DFT results

At the HSE06 level, a regular Si-Si bond site near the interface in model 3 of the SiO2/Si(001) stack (1.6 Å into the Si from interface 1, total charge 0, reaction: Si-Si + HCl → Si-Cl + H-Si) (remark: one path at one site in one model; more than one step, with one saddle converged; not checked against measurements) shows a transition-state energy, E_TS, with the bare neutral site and HCl in the gas phase as the energy zero of 2.25 eV.